Simulation summary

monoclinic ScIn2GaN4 in C2/m, point defect Si_Ga, 1-in-6 replacement; r²SCAN; lattice constant a 10.57 angstrom; unit-cell parameter b 3.193 angstrom; unit cell dimension c 5.580 angstrom; avg. dopant–NN distance (6 neighbors) 2.069 angstrom; volumetric strain based on volume per atom 0.505 %